Q: What does r2SCAN+U give for KCrP₂O₇ (P2₁/c)?
A: The per-atom electron population of the occupied K(3p) states is 6.0, the normalized first moment of the occupied K 3p projected density of states about the VBM is -11.60 eV, the per-atom electron population of the occupied Cr(3d) states is 4.0, the normalized first moment of the occupied Cr 3d projected density of states about the VBM is -2.14 eV, the per-atom electron population of the occupied P(3p) states is 1.1 and the normalized first moment of the occupied P 3p projected density of states about the VBM is -5.84 eV.

Task: estimate the r2SCAN result for Zr₆Zn₂₃Si (Fm3̄m).
Answer: per-atom electron population of the occupied Zr(4d) states 3.8, DOS-weighted average of E − EF over occupied Zr 4d states -2.26 eV, per-atom electron population of the occupied Zn(3d) states 10, DOS-weighted average of E − EF over occupied Zn 3d states -7.91 eV, per-atom electron population of the occupied Si(3p) states 3.0 and DOS-weighted average of E − EF over occupied Si 3p states -3.05 eV

Task: estimate the r2SCAN+rVV10 result for NaSn2As2 (R-3m).
Answer: per-atom electron population of the occupied Sn(5s) states 1.5, DOS-weighted average of E − EF over occupied Sn 5s states -6.73 eV, per-atom electron population of the occupied Sn(5p) states 2.3, per-atom electron population of the occupied As(4s) states 1.7, DOS-weighted average of E − EF over occupied As 4s states -10.44 eV and per-atom electron population of the occupied As(4p) states 3.8

Task: estimate the r2SCAN result for Ac2SeF4 (R-3m).
Answer: per-atom electron population of the occupied Ac(6d) states 1.1, normalized first moment of the occupied Ac 6d projected density of states about the VBM -3.93 eV, per-atom electron population of the occupied Ac(5f) states 0.4, normalized first moment of the occupied Ac 5f projected density of states about the VBM -3.76 eV, per-atom electron population of the occupied Se(4p) states 4.6 and normalized first moment of the occupied Se 4p projected density of states about the VBM -0.78 eV

Q: What does r2SCAN give for SrCu₄Ag (Cmmm)?
A: The per-atom electron population of the occupied Cu(3d) states is 9.8, the DOS-weighted average of E − EF over occupied Cu 3d states is -3.03 eV, the per-atom electron population of the occupied Ag(4d) states is 9.9 and the DOS-weighted average of E − EF over occupied Ag 4d states is -5.36 eV.

Task: estimate the r2SCAN result for Y₂MgNi₄Ga₃ (P4̄m2).
Answer: per-atom electron population of the occupied Y(4d) states 2.1, DOS-weighted average of E − EF over occupied Y 4d states -2.43 eV, per-atom electron population of the occupied Ni(3d) states 8.9, DOS-weighted average of E − EF over occupied Ni 3d states -1.92 eV, per-atom electron population of the occupied Ga(4s) states 1.3 and DOS-weighted average of E − EF over occupied Ga 4s states -6.89 eV

Q: What does r2SCAN+U give for ZnCrO(PO₄) (C2/c)?
A: The per-atom electron population of the occupied Zn(3d) states is 9.9, the normalized first moment of the occupied Zn 3d projected density of states about the VBM is -5.78 eV, the per-atom electron population of the occupied Cr(3d) states is 4.0, the normalized first moment of the occupied Cr 3d projected density of states about the VBM is -2.60 eV, the per-atom electron population of the occupied P(3p) states is 1.1 and the normalized first moment of the occupied P 3p projected density of states about the VBM is -6.95 eV.

Task: estimate the r2SCAN+U result for Mn₄OF₈ (Cc).
Answer: per-atom electron population of the occupied Mn(3d) states 5.0, normalized first moment of the occupied Mn 3d projected density of states about the VBM -2.75 eV, per-atom electron population of the occupied O(2p) states 5.0, normalized first moment of the occupied O 2p projected density of states about the VBM -3.06 eV, per-atom electron population of the occupied F(2p) states 5.7 and normalized first moment of the occupied F 2p projected density of states about the VBM -4.28 eV

Task: estimate the r2SCAN result for TiMn₅Al₄ (P4/mmm).
Answer: per-atom electron population of the occupied Ti(3d) states 3.0, DOS-weighted average of E − EF over occupied Ti 3d states -1.69 eV, per-atom electron population of the occupied Mn(3d) states 5.8, DOS-weighted average of E − EF over occupied Mn 3d states -2.69 eV, per-atom electron population of the occupied Al(3p) states 2.5 and DOS-weighted average of E − EF over occupied Al 3p states -3.83 eV

Task: estimate the r2SCAN result for Pb₄Zr₃TiO₁₂ (Cm).
Answer: per-atom electron population of the occupied Ti(3d) states 2.0, normalized first moment of the occupied Ti 3d projected density of states about the VBM -3.05 eV, per-atom electron population of the occupied O(2p) states 4.9 and normalized first moment of the occupied O 2p projected density of states about the VBM -2.18 eV

Q: What does r2SCAN+rVV10 give for KCdI₂Br (P2₁/m)?
A: The per-atom electron population of the occupied K(3p) states is 6.0, the normalized first moment of the occupied K 3p projected density of states about the VBM is -12.50 eV, the per-atom electron population of the occupied Cd(4d) states is 10, the normalized first moment of the occupied Cd 4d projected density of states about the VBM is -7.54 eV, the per-atom electron population of the occupied I(5p) states is 5.6 and the normalized first moment of the occupied I 5p projected density of states about the VBM is -1.20 eV.

Q: What does r2SCAN give for MnGeOS (Pbca)?
A: The per-atom electron population of the occupied O(2p) states is 5.0, the normalized first moment of the occupied O 2p projected density of states about the VBM is -4.95 eV, the per-atom electron population of the occupied S(3p) states is 4.8 and the normalized first moment of the occupied S 3p projected density of states about the VBM is -3.59 eV.